A Nb atom (bonded to 5 O, and to O of the surface) of intact adsorbed Nb(OEt)5 on (101)-oriented α-cristobalite SiO2 with a single-silanol surface concentration of 4.9 × 10¹⁴ cm⁻² (θ = 0.61 nm⁻²) was studied in r2SCAN ΔSCF on r2SCAN+rVV10 geometries (remark: not checked against measurements; less sure for a transition metal in a compound), where its core-level Nb 3d5/2 binding-energy shift (relative to Nb bonded to 5 O in gaseous Nb(OEt)5) equals 0.08 eV, its initial-state part of the Nb 3d5/2 shift (relative to Nb bonded to 5 O in gaseous Nb(OEt)5) equals 0.69 eV and its final-state (screening) part of the Nb 3d5/2 shift (relative to Nb bonded to 5 O in gaseous Nb(OEt)5) equals -0.61 eV.